We ran r²SCAN ΔSCF on r²SCAN+rVV10 geometries on a surface O atom (bonded to O and 3 Hf; 2.8 Å below the adsorbate-free surface's top heavy atom) beside reacted F2 (split into 2 × F (on Hf)) on fluorinated monoclinic HfO2(001), with 7.6 bridging F per nm² (coverage 0.95 per nm²) (remark: its lab check passed, but had no case like this; one of several forms of this termination; the surface is metastable, as it has a lower form; other products may be lower; less sure, as electrons probably drifted into a level that the hole pulls down) and found that its O 1s BE (vs. E_vac of the adsorbate-free surface, one-point calibration to experiment) is 539.49 eV, its EB(O 1s) − EB(substrate O 1s) is 3.05 eV and its final-state component of the O 1s CLS (referenced to the substrate line) is 0.24 eV.